H⁺ release from aqueous [Sr(OH)(H2O)7]⁺ to form dissolved [Sr(OH)2(H2O)6] by ωB97M-V/C-PCM//B3LYP-D4 with no outer waters and a literature proton hydration energy (remark: the same calculation in ωB97M-V/SMD missed its lab check) -> pK_a at 25 °C 17.7
Al2O3/In0.5Ga0.5As(001) with the substrate ending in a cation plane, O atom (bonded to 4 Al at 1.81 to 1.99 Å; 3.9 Å from the defect's centre; 3.2 Å into the amorphous Al2O3 from the interface) at an O vacancy (charge +2; 5.8 Å into the amorphous Al2O3 from the interface) in a stack by HSE06 ΔSCF (remark: atoms' shifts narrowly missed their lab check; one small model of the interface; the alloy is an ordered stand-in; atoms move off their sites) -> change in the same atom's O 1s binding energy on introducing the defect 1.45 eV
α-SnO [P4/nmm], Cl on O's site by r2SCAN+rVV10 with HSE06 band edges (remark: a further charge may be stable; this method missed its lab check) -> most positive stable charge state 1 e, lowest stable charge state 0.00 e
Os2Al3 [I4/mmm], off-center O on Os's site by LAK + defect scattering theory (remark: not checked against measurements; spin-orbit coupling would change it) -> direction-averaged residual resistivity per atomic percent in the dilute limit 54.6 μΩ cm per at.%
WCl3⁻ + H dissociation channel of electron attachment to an isolated WHCl3 molecule by CCSD(T)//ωB97X-D3(BJ) (remark: not checked against measurements) -> thermodynamic threshold energy at 0 K 0.94 eV
a-In–Ga–Zn–O with cation ratio In:Ga:Zn = 3:2:1, O atom (bonded to 1 In and 2 Ga; 3.94 Å from the defect) at an O vacancy holding one H (charge +1; as H on metal; the missing O was bonded to 2 In and 2 Ga; nearest metals Ga at 2.1 Å, In at 2.2 Å, In at 2.2 Å, Ga at 2.4 Å and In at 3.5 Å) by DFT-r2SCAN (remark: not checked against measurements; a learned potential made the glass; without the cell's charged background, about 0.2 eV higher per unit of positive charge; with the core hole its sign may differ) -> O 1s binding energy shift in the initial-state approximation, relative to the O mean in the pristine film 0.05 eV, initial-state chemical shift of the O 1s XPS binding energy from the same atom's defect-free value 0.20 eV
monoclinic HfO2, Cu at an interstitial site, N↑ − N↓ equivalent to 1 μB at q = +2 and 0 μB at q = +1 by DFT-r2SCAN (remark: one vibration describes it poorly; the host also self-traps holes; such barriers missed their lab check, and real ones can be far lower) -> height of the crossing point above the initial-state minimum in the configuration coordinate diagram, hole capture at q = +1 0.00 eV, hole capture barrier from Marcus theory (initial charge state +1) 0.00 eV
polar orthorhombic Hf0.5Zr0.5O2 (space group 29) with cation-site La at 6.25% and compensating O vacancies on 1.56% of the O sublattice, (001) film with ε_xx = ε_yy = -3% in the film plane, one Hf15Zr15La2O63 SQS supercell, all polar units switched together via the tetragonal phase by HSE06 on r2SCAN+rVV10 geometries (remark: the tetragonal structure is distorted) -> theoretical band gap (at the transition state) 5.41 eV
gaseous SiPh(OMe)3, name: trimethoxy(phenyl)silane by binary-encounter-Bethe (BEB) theory on Hartree-Fock orbitals with an ωB97M-V threshold (remark: not checked against measurements) -> electron-impact total ionization cross section (TICS) at 10 eV 0.310 Å², electron-impact total ionization cross section (TICS) at 12 eV 1.05 Å², electron-impact total ionization cross section (TICS) at 15 eV 3.13 Å², electron-impact total ionization cross section (TICS) at 20 eV 8.18 Å², electron-impact total ionization cross section (TICS) at 30 eV 16.8 Å², electron-impact total ionization cross section (TICS) at 50 eV 24.7 Å²
a-In–Ga–Zn–O with cation ratio In:Ga:Zn = 1:2:1, O atom (neighbours Ga at 1.89 Å (which has 4 O), Zn at 1.97 Å (4 O), Zn at 2.06 Å (4 O), In at 2.15 Å (5 O)), defect-free, melt-quenched sample 2, broadened by 1 eV, energy scale aligned to the experimental peak of ZnO by LAK with a full core hole on r2SCAN geometries (remark: not checked against measurements; a learned potential made the glass) -> O K-edge XANES peak height (absolute cross section, peak 1 of 2) 1.04 Mb, σ_abs at O K-edge peak 2 of 2 0.98 Mb
glassy InGaZnO4, In atom (bonded to 5 O; 2.41 Å from the defect) at an O vacancy holding two H (charge +2; as one H on metal and a hydroxyl; the missing O was bonded to 2 Ga and 1 Zn; nearest metals Ga at 2.0 Å, Zn at 2.1 Å, Ga at 2.5 Å, Ga at 3.1 Å and In at 3.4 Å) by LAK on r2SCAN geometries (remark: such values missed their lab check, which had only other elements; a learned potential made the glass) -> nuclear quadrupole interaction constant C_Q(¹¹⁵In) 187 MHz
gas-phase reaction AsH2Me → AsH + CH4 by CCSD(T)//PBE0-D3(BJ) (remark: not checked against measurements; the products need a change of spin) -> single-step enthalpy barrier at 298 K 206.1 kJ/mol
Re7B3 [P63mc], r2SCAN structure by DFT-PBEsol -> a-axis ρ₀λ figure of merit in the constant-mean-free-path approximation 16.6 ×10⁻¹⁶ Ω m², c-axis ρ₀λ figure of merit in the constant-mean-free-path approximation 13.9 ×10⁻¹⁶ Ω m², resistivity scaling figure of merit ρλ (constant-λ approximation, from orientation-averaged σ) 15.6 ×10⁻¹⁶ Ω m²
CH3OH(ads) → CH2OH(ads) + H(ads) on Ru(0001) at a PhEt precoverage of 1.3 nm⁻², 1.59 nm² cell, PhEt: ethylbenzene by r2SCAN+rVV10//rev-vdW-DF2 (remark: not checked against measurements) -> reaction energy with each species adsorbed separately -0.39 eV
methylated a-SiO2 (SiOCH model) with 2.8 Si-CH3 and 1.4 OH per nm², reaction Ru(tmm)(CO)3 → Ru(tmm)(CO)2* + CO (Ru(tmm)(CO)3 = tricarbonyl(trimethylenemethane)ruthenium) at a full inhibitor layer of butylphosphonic acid (bound by BuPO3H2 + OH* → PC4H10O3* + H2O; 0.7 per nm²), in-plane cell area 1.45 nm², pressure of the gas 10 Pa by transition-state theory on optB88-vdW//r2SCAN+rVV10 (remark: not checked against measurements; one patch of a glass that a learned potential made; the slab may have a lower form; with estimated vibrations) -> base-10 logarithm of the per-site net rate in s⁻¹ at 150 °C, assuming no competing reactions -13.7, base-10 logarithm of the per-site net rate in s⁻¹ at 250 °C, assuming no competing reactions -11.2, base-10 logarithm of the per-site net rate in s⁻¹ at 350 °C, assuming no competing reactions -9.4
amorphous In-Zn oxide (In:Zn = 1:3), O atom (neighbours Zn at 1.95 Å (which has 4 O), Zn at 2.13 Å (4 O), In at 2.18 Å (5 O), In at 2.30 Å (6 O); 2.21 Å from the defect) at an O vacancy (charge +2; the missing O was bonded to 1 In and 4 Zn; nearest metals Zn at 2.0 Å, Zn at 2.0 Å, In at 2.3 Å, Zn at 2.8 Å and Zn at 2.9 Å), 1 eV broadening, energy scale calibrated to ZnO's measured peak by LAK with a full core hole on r2SCAN geometries (remark: not checked against measurements; a learned potential made the glass) -> O K-edge XANES peak height (absolute cross section, peak 1 of 3) 1.20 Mb, σ_abs at O K-edge peak 2 of 3 0.80 Mb, O K-edge absorption cross section at the 3rd of 3 peaks 0.40 Mb